{"formula": "Al4TeSeS2", "sg": "P3m1", "xc": "rVV10", "hole effective mass (harmonic mean over directions) [m_e]": 0.315, "shear modulus (VRH average) [GPa]": 17.84, "VRH Young's modulus [GPa]": 45.06, "elastic stiffness c11 [GPa]": 90.88, "elastic stiffness c12 [GPa]": 25.71}
{"formula": "Cs2Zn3N2S", "sg": "P6/mmm", "xc": "DFT (PBE)", "remark": "doubtful: the gap is so narrow that the bands may be inverted", "hole effective mass (harmonic mean over directions) [m_e]": 0.637}
{"formula": "rhombohedral HfLi8O6", "sg": "R-3, no. 148", "case": "under uniaxial strain of +3% in the [0001] direction, other dimensions fixed", "xc": "GLLB-SC", "hole effective mass (harmonic mean over directions) [m_e]": 2.284}
{"formula": "trigonal ordered MoS0.5Se1.5", "sg": "P3m1, no. 156", "case": "uniaxial strain ∥ [0001]: +2.4%", "xc": "GFN1-xTB (tight binding)", "remark": "doubtful: it relaxed to a cell whose proportions differ from the given one's by over 8%", "hole effective mass (harmonic mean over directions) [m_e]": 1.591, "E_strained − E_unstrained [meV atom⁻¹]": 2.265, "σ (uniaxial, tension positive) [GPa]": 1.409}
{"formula": "orthorhombic Al2ScYN4", "sg": "Pmm2, no. 25", "case": "(001) biaxial strain, ε∥ = -3%, ε⊥ = 0", "xc": "DFT (PBE)", "hole effective mass (harmonic mean over directions) [m_e]": 0.429, "E_strained − E_unstrained [meV atom⁻¹]": 32.12, "average in-plane stress (tensile positive) [GPa]": -16.50}
{"formula": "CuAgTa2O6", "sg": "R32", "xc": "DFT (PBE)", "remark": "doubtful", "hole effective mass (harmonic mean over directions) [m_e]": 4.271}
{"formula": "cubic copper(I) selenide (Cu2Se)", "sg": "Pn-3m, no. 224", "observed": "Cu2Se (phase not stated): hole mass 0.5 m_e (300 K, approximate)", "xc": "DFT (PBEsol)", "remark": "doubtful", "hole effective mass (harmonic mean over directions) [m_e]": 0.668}
{"formula": "orthorhombic Ga2Sc2YN5", "sg": "Imm2, no. 44", "xc": "DFT (LDA)", "hole effective mass (harmonic mean over directions) [m_e]": 0.509}
{"formula": "trigonal Hf3Si3N8", "sg": "P31c, no. 159", "xc": "DFT (r2SCAN)", "hole effective mass (harmonic mean over directions) [m_e]": 1.102}
{"formula": "zinc oxide (ZnO)", "case": "in the unit cell of MgO", "observed": "unstrained ZnO (wurtzite, P63mc): hole mass 0.59 m_e", "xc": "DFT (PBE)", "hole effective mass (harmonic mean over directions) [m_e]": 0.438}
{"formula": "orthorhombic antimony selenide (Sb2Se3)", "sg": "Pnma, no. 62", "case": "uniaxial strain ∥ [010]: +0.75%", "xc": "DFT (LDA)", "hole effective mass (harmonic mean over directions) [m_e]": 0.375}
{"formula": "orthorhombic strontium hafnate (SrHfO3)", "sg": "Imma, no. 74", "xc": "DFT (PBE)", "remark": "doubtful", "hole effective mass (harmonic mean over directions) [m_e]": 2.224}
{"formula": "orthorhombic ordered ZnS0.2Se0.6Te0.2", "sg": "Imm2, no. 44", "case": "(001) in-plane biaxial strain of +3%", "xc": "mBJ", "hole effective mass (harmonic mean over directions) [m_e]": 0.470}
{"formula": "tetragonal BiNb2TaO10", "sg": "P-4, no. 81", "xc": "DFT (PBEsol)", "remark": "doubtful", "hole effective mass (harmonic mean over directions) [m_e]": 2.063}
{"formula": "orthorhombic B3P2As", "sg": "Imm2, no. 44", "xc": "rev-vdW-DF2", "hole effective mass (harmonic mean over directions) [m_e]": 0.281, "shear modulus (VRH average) [GPa]": 149.2, "VRH Young's modulus [GPa]": 336.0, "VRH Poisson's ratio": 0.127, "hardness (Vickers, empirical estimate) [GPa]": 22.52}
{"formula": "orthorhombic ordered Ba0.5Sr0.5ZrO3", "sg": "Pmm2, no. 25", "xc": "DFT (LDA)", "remark": "doubtful", "hole effective mass (harmonic mean over directions) [m_e]": 1.582}